At the PET-MAD (a learned potential, repeats: 2x2x1) level, Si migration along O-Si⁴⁺-O at the Si(001)/SiO₂ interface under +0.7% strain (model A, around site 19, Si-O-Si angles 144° and 155°) shows a net energy change on hopping of 0.970 eV.